Calculated properties

[r²SCAN + T-matrix and Boltzmann transport] zinc-blende Ge0.5Si0.5, F(i) center, ordered approximant, net defect charge +1 e, 1×10²⁶ defects/m³, e-ph scattering omitted (remark: this method missed its lab check on dopants that give free carriers; the real, disordered material conducts heat much less well; rough, as an atom is too loosely held to be harmonic; its structure depends on the supercell's size): average phonon-defect relaxation rate 1/τ at 0.5 THz, force-constant change only = 0.037 ns⁻¹, average phonon-defect relaxation rate 1/τ at 1 THz, force-constant change only = 6.3 ns⁻¹, average phonon-defect relaxation rate 1/τ at 1.5 THz, force-constant change only = 5.7 ns⁻¹, average phonon-defect relaxation rate 1/τ at 2 THz, force-constant change only = 53 ns⁻¹, average phonon-defect relaxation rate 1/τ at 3 THz, force-constant change only = 52 ns⁻¹, average phonon-defect relaxation rate 1/τ at 4 THz, force-constant change only = 34 ns⁻¹
[PBEsol (partly with r²SCAN force constants) + T-matrix and Boltzmann transport] cubic BAs [F-43m], Co(i) center, charge state +1, 2 unpaired electrons, free-carrier scattering neglected, defect concentration 1 × 10²⁰ cm⁻³ (remark: the same calculation in r2SCAN missed its lab check on dopants that give free carriers; leaves out scattering by the defect's spin or reorientation; from a small supercell, whose images affect the defect strongly): average phonon-defect relaxation rate 1/τ at 1.5 THz, force-constant change only = 0.035 ns⁻¹, average phonon-defect relaxation rate 1/τ at 2 THz, force-constant change only = 0.15 ns⁻¹, average phonon-defect relaxation rate 1/τ at 3 THz, force-constant change only = 2.1 ns⁻¹, average phonon-defect relaxation rate 1/τ at 4 THz, force-constant change only = 45 ns⁻¹, average phonon-defect relaxation rate 1/τ at 6 THz, force-constant change only = 71 ns⁻¹, average phonon-defect relaxation rate 1/τ at 8 THz, force-constant change only = 59 ns⁻¹
[HSE06 (partly with r²SCAN force constants) + T-matrix and Boltzmann transport] α-Al2O3 [R-3c], interstitial F, charge +1, no free-carrier scattering, 1e20 defects/cm³ (remark: the same calculation in r2SCAN missed its lab check on dopants that give free carriers; the defect's scattering is probably a little low): average phonon-defect relaxation rate 1/τ at 2 THz, force-constant change only = 2.6 ns⁻¹, average phonon-defect relaxation rate 1/τ at 3 THz, force-constant change only = 22 ns⁻¹, average phonon-defect relaxation rate 1/τ at 4 THz, force-constant change only = 170 ns⁻¹, average phonon-defect relaxation rate 1/τ at 6 THz, force-constant change only = 120 ns⁻¹, average phonon-defect relaxation rate 1/τ at 8 THz, force-constant change only = 120 ns⁻¹, average phonon-defect relaxation rate 1/τ at 12 THz, force-constant change only = 140 ns⁻¹
[r²SCAN + T-matrix and Boltzmann transport] InAs, Mo(In) center, charge state +1, 2 unpaired electrons, free-carrier scattering neglected, defect concentration 1 × 10²⁰ cm⁻³ (remark: this method missed its lab check on dopants that give free carriers; the defect's scattering is probably a little low; leaves out scattering by the defect's spin or reorientation; the host's gap nearly or wholly closes in this functional): average phonon-defect relaxation rate 1/τ at 0.5 THz, force-constant change only = 0.031 ns⁻¹, average phonon-defect relaxation rate 1/τ at 1 THz, force-constant change only = 1.4 ns⁻¹, average phonon-defect relaxation rate 1/τ at 1.5 THz, force-constant change only = 17 ns⁻¹, average phonon-defect relaxation rate 1/τ at 2 THz, force-constant change only = 49 ns⁻¹
[r²SCAN + T-matrix and Boltzmann transport] ZnInGaO4 [R3m], Gd(Zn) center, ordered approximant, net defect charge +1 e, 1×10²⁶ defects/m³, e-ph scattering omitted (remark: this method missed its lab check on dopants that give free carriers; the defect's scattering is probably a little low; the real, disordered material conducts heat much less well): average phonon-defect relaxation rate 1/τ at 0.5 THz, force-constant change only = 0.096 ns⁻¹, average phonon-defect relaxation rate 1/τ at 1 THz, force-constant change only = 1.6 ns⁻¹, average phonon-defect relaxation rate 1/τ at 1.5 THz, force-constant change only = 15 ns⁻¹, average phonon-defect relaxation rate 1/τ at 2 THz, force-constant change only = 21 ns⁻¹, average phonon-defect relaxation rate 1/τ at 3 THz, force-constant change only = 61 ns⁻¹, average phonon-defect relaxation rate 1/τ at 4 THz, force-constant change only = 22 ns⁻¹
[r²SCAN + T-matrix and Boltzmann transport] Si, Sr(Si) center, defect charge +1, spin moment 1 μB, off-site Sr configuration, n_def = 1×10²⁰ cm⁻³, scattering by free carriers excluded (remark: this method missed its lab check on dopants that give free carriers; leaves out scattering by the defect's spin or reorientation; rough, as its spin state depends on the k-points; rough, as an atom is too loosely held to be harmonic): average phonon-defect relaxation rate 1/τ at 1 THz, force-constant change only = 0.77 ns⁻¹, average phonon-defect relaxation rate 1/τ at 1.5 THz, force-constant change only = 84 ns⁻¹, average phonon-defect relaxation rate 1/τ at 2 THz, force-constant change only = 24 ns⁻¹, average phonon-defect relaxation rate 1/τ at 3 THz, force-constant change only = 150 ns⁻¹, average phonon-defect relaxation rate 1/τ at 4 THz, force-constant change only = 200 ns⁻¹, average phonon-defect relaxation rate 1/τ at 6 THz, force-constant change only = 190 ns⁻¹
[r²SCAN + T-matrix and Boltzmann transport] m-ZrO2, Si(Zr) center, charge state 0, optimized geometry with off-center Si, 1E20 defects/cc (remark: this method missed its lab check; the host's anharmonic force constants fit less well than usual): average phonon-defect relaxation rate 1/τ at 1.5 THz, force-constant change only = 4.4 ns⁻¹, average phonon-defect relaxation rate 1/τ at 2 THz, force-constant change only = 19 ns⁻¹, average phonon-defect relaxation rate 1/τ at 3 THz, force-constant change only = 150 ns⁻¹, average phonon-defect relaxation rate 1/τ at 4 THz, force-constant change only = 140 ns⁻¹, average phonon-defect relaxation rate 1/τ at 6 THz, force-constant change only = 160 ns⁻¹, average phonon-defect relaxation rate 1/τ at 8 THz, force-constant change only = 190 ns⁻¹
[HSE06 (partly with r²SCAN force constants) + T-matrix and Boltzmann transport] beta-Si3N4, Rh(Si) center, defects of charge +1 at 1 × 10²⁰ cm⁻³, no scattering by free electrons or holes (remark: the same calculation in r2SCAN missed its lab check on dopants that give free carriers; the defect's scattering is probably a little low; this method makes the pure crystal's conductivity far too high): average phonon-defect relaxation rate 1/τ at 2 THz, force-constant change only = 1.5 ns⁻¹, average phonon-defect relaxation rate 1/τ at 3 THz, force-constant change only = 24 ns⁻¹, average phonon-defect relaxation rate 1/τ at 4 THz, force-constant change only = 46 ns⁻¹, average phonon-defect relaxation rate 1/τ at 6 THz, force-constant change only = 150 ns⁻¹, average phonon-defect relaxation rate 1/τ at 8 THz, force-constant change only = 150 ns⁻¹, average phonon-defect relaxation rate 1/τ at 12 THz, force-constant change only = 120 ns⁻¹
[HSE06 (partly with r²SCAN force constants) + T-matrix and Boltzmann transport] MgO, Sb(Mg) center, defects of charge -1 at 1 × 10²⁰ cm⁻³, no scattering by free electrons or holes (remark: the same calculation in r2SCAN missed its lab check on dopants that give free carriers; the defect's scattering is probably a little low): average phonon-defect relaxation rate 1/τ at 2 THz, force-constant change only = 470 ns⁻¹, average phonon-defect relaxation rate 1/τ at 3 THz, force-constant change only = 500 ns⁻¹, average phonon-defect relaxation rate 1/τ at 4 THz, force-constant change only = 460 ns⁻¹, average phonon-defect relaxation rate 1/τ at 6 THz, force-constant change only = 330 ns⁻¹, average phonon-defect relaxation rate 1/τ at 8 THz, force-constant change only = 260 ns⁻¹, average phonon-defect relaxation rate 1/τ at 12 THz, force-constant change only = 290 ns⁻¹
[r²SCAN + T-matrix and Boltzmann transport] InP, Au(i) center, defects of charge +1 at 1 × 10²⁰ cm⁻³, no scattering by free electrons or holes (remark: this method missed its lab check on dopants that give free carriers; the defect's scattering is probably a little low): average phonon-defect relaxation rate 1/τ at 0.5 THz, force-constant change only = 0.060 ns⁻¹, average phonon-defect relaxation rate 1/τ at 1 THz, force-constant change only = 2.5 ns⁻¹, average phonon-defect relaxation rate 1/τ at 1.5 THz, force-constant change only = 75 ns⁻¹, average phonon-defect relaxation rate 1/τ at 2 THz, force-constant change only = 68 ns⁻¹, average phonon-defect relaxation rate 1/τ at 3 THz, force-constant change only = 87 ns⁻¹
[PBEsol (partly with r²SCAN force constants) + T-matrix and Boltzmann transport] rutile GeO2 [P4_2/mnm], B(i) center, defects of charge +3 at 1 × 10²⁰ cm⁻³, no scattering by free electrons or holes (remark: the same calculation in r2SCAN missed its lab check on dopants that give free carriers; the defect's scattering is probably a little low): average phonon-defect relaxation rate 1/τ at 1.5 THz, force-constant change only = 1.0 ns⁻¹, average phonon-defect relaxation rate 1/τ at 2 THz, force-constant change only = 3.2 ns⁻¹, average phonon-defect relaxation rate 1/τ at 3 THz, force-constant change only = 19 ns⁻¹, average phonon-defect relaxation rate 1/τ at 4 THz, force-constant change only = 88 ns⁻¹, average phonon-defect relaxation rate 1/τ at 6 THz, force-constant change only = 110 ns⁻¹, average phonon-defect relaxation rate 1/τ at 8 THz, force-constant change only = 110 ns⁻¹